Computed values

Ag4TeO5 (I4/m), (001) surface, 7.8 Å film / HISS / computed smallest direct gap: 2.218 eV